Simulation summary

triclinic sodium manganese pyrophosphate (Na₂MnP₂O₇) [No. 2] / r2SCAN+U shifted to the HSE06 gap / n(0): 1.60 / optical dielectric constant: 2.55 / n at 589 nm: 1.61 / birefringence Δn at long wavelengths: 0.018 / birefringence Δn at 589 nm: 0.019 / V-number: 69
orthorhombic Cd2 Ge1 P4 [No. 62] / r2SCAN shifted to the HSE06 gap / n(0): 3.25 / optical dielectric constant: 10.5 / n at 589 nm: 3.66 / birefringence Δn at long wavelengths: 0.154 / birefringence Δn at 589 nm: 0.590 / photon energy hν at the 1 per micron onset of direct absorption: 1.65 eV